Calculated properties

According to GGA-PBE, a (001) film of Ag2In5 (about 7 Å thick ({210} on the underlying cubic axes), with Au for the outermost In) (remark: doubtful) has a density of states within about 0.2 eV of the Fermi level of 0.354 states/eV per atom.
According to GGA-PBEsol, TaNb (010) in #65 (4.6 Å thin film) has a density of states within about 0.2 eV of the Fermi level of 1.343 states/eV per atom.
At the GGA-PBEsol level, D019 MoCo3 in P63/mmc shows a density of states within about 0.2 eV of the Fermi level of 0.791 states/eV per atom, a spin polarisation near the Fermi level of -9.82 % and a largest spin moment on one atom of 0.364 μB.
At the r²SCAN level, the (001) surface of rock-salt VC in Fm-3m (14.4 Å film) shows a density of states within about 0.2 eV of the Fermi level of 0.550 states/eV per atom.
At the GGA-PBE level, Cu<sub>3</sub>Al (100) in #59 (8.5 Å thin film) shows a density of states within about 0.2 eV of the Fermi level of 0.376 states/eV per atom.
At the GGA-PBE level, Ti<sub>3</sub>Nb<sub>2</sub>N<sub>5</sub> (001) in #71 (22.8 Å thin film) shows a density of states within about 0.2 eV of the Fermi level of 0.462 states/eV per atom.
According to r²SCAN+rVV10, fcc copper (001) (8.9 Å thin film) has a density of states within about 0.2 eV of the Fermi level of 0.309 states/eV per atom.
At the r²SCAN+rVV10 level, HfWO<sub>4</sub> in #65 shows a density of states within about 0.2 eV of the Fermi level of 0.734 states/eV per atom.
At the WC level, diiron arsenide (100) in #129 (3.6 Å thin film) shows a density of states within about 0.2 eV of the Fermi level of 0.810 states/eV per atom, a spin polarisation near the Fermi level of -46.07 % and a largest spin moment on one atom of 2.205 μB.
According to GGA-PBEsol, the (100) surface of AlBP2 in C2/m (11.8 Å film) has a density of states within about 0.2 eV of the Fermi level of 0.226 states/eV per atom.
According to PW91, AgAl in #166 has a density of states within about 0.2 eV of the Fermi level of 0.338 states/eV per atom and a mean Fermi velocity of 10.25 10⁵ m/s.
At the GGA-PBEsol level, D022-TiGa<sub>3</sub> (100) (3.8 Å thin film) shows a density of states within about 0.2 eV of the Fermi level of 0.848 states/eV per atom.
According to GGA-PBEsol, WC-type niobium(III) nitride (11-20) in #187 (7.4 Å thin film) has a density of states within about 0.2 eV of the Fermi level of 0.570 states/eV per atom.
At the LDA level, the (110) surface of TiNbRu2 in Fm-3m (8.7 Å film) (remark: doubtful) shows a density of states within about 0.2 eV of the Fermi level of 0.710 states/eV per atom.
According to LDA, WMo<sub>3</sub> (010) in #65 (8.9 Å thin film) (remark: doubtful) has a density of states within about 0.2 eV of the Fermi level of 0.864 states/eV per atom.
According to GGA-PBE, TiPdGe (10-10) in #189 (3.8 Å thin film) has a density of states within about 0.2 eV of the Fermi level of 1.270 states/eV per atom.
According to GGA-PBEsol, Cu3Au-type Ni<sub>3</sub>Mn (111) (6.1 Å thin film) has a density of states within about 0.2 eV of the Fermi level of 1.331 states/eV per atom, a spin polarisation near the Fermi level of -30.45 % and a largest spin moment on one atom of 3.510 μB.
At the optB86b-vdW level, Co<sub>2</sub>HfSi<sub>2</sub> (100) in #139 (5.6 Å thin film) shows a density of states within about 0.2 eV of the Fermi level of 1.085 states/eV per atom.
At the rev-vdW-DF2 level, PdNiSi<sub>2</sub> in #11 (remark: doubtful: the k-mesh, or the interpolation on it, may be too coarse) shows a density of states within about 0.2 eV of the Fermi level of 0.309 states/eV per atom.
At the GGA-PBEsol level, CoNi<sub>3</sub> (0001) in #194 (6.0 Å thin film) shows a density of states within about 0.2 eV of the Fermi level of 1.501 states/eV per atom, a spin polarisation near the Fermi level of -74.61 % and a largest spin moment on one atom of 1.860 μB.
At the GGA-PBE level, lanthanum monosilicide (100) in #63 (4.6 Å thin film) (remark: doubtful) shows a density of states within about 0.2 eV of the Fermi level of 0.607 states/eV per atom.
At the LDA level, the (11-20) surface of MoP in P-6m2 (4.8 Å film) shows a density of states within about 0.2 eV of the Fermi level of 0.428 states/eV per atom.
According to revPBE, TiNbGe<sub>2</sub>Si<sub>2</sub> (100) in #5 (4.3 Å thin film) has a density of states within about 0.2 eV of the Fermi level of 0.485 states/eV per atom.
At the GGA-PBEsol level, the (001) surface of Mn2SiGe in P21 (13.8 Å film) shows a density of states within about 0.2 eV of the Fermi level of 0.756 states/eV per atom, a spin polarisation near the Fermi level of -27.22 % and a largest spin moment on one atom of 2.844 μB.
According to PW91, a (0001) film of Mn3Ir (about 8 Å thick, with Al for the outermost Mn) has a density of states within about 0.2 eV of the Fermi level of 0.854 states/eV per atom.
According to SCAN, a (001) film of elemental tantalum (about 10 Å thick, with gold in place of the outermost tantalum) has a density of states within about 0.2 eV of the Fermi level of 0.889 states/eV per atom.
According to GGA-PBEsol, SrNi<sub>2</sub>Ge<sub>2</sub> in #139 has a density of states within about 0.2 eV of the Fermi level of 0.642 states/eV per atom.
According to GGA-PBE, C40 tantalum digermanide (0001) (6.8 Å thin film) has a density of states within about 0.2 eV of the Fermi level of 0.663 states/eV per atom.
According to r²SCAN, LaCo<sub>2</sub>B<sub>2</sub> in #139 has a density of states within about 0.2 eV of the Fermi level of 0.393 states/eV per atom.
At the GGA-PBE level, TbN in Fm-3m (remark: doubtful) shows a density of states within about 0.2 eV of the Fermi level of 1.038 states/eV per atom and a spin polarisation near the Fermi level of -93.47 %.
According to GGA-PBE, Ag2CuSn in P21/m has a density of states within about 0.2 eV of the Fermi level of 0.243 states/eV per atom.
At the GGA-PBE level, rock-salt scandium monoantimonide (001) in #225 (8.8 Å thin film) shows a density of states within about 0.2 eV of the Fermi level of 0.186 states/eV per atom.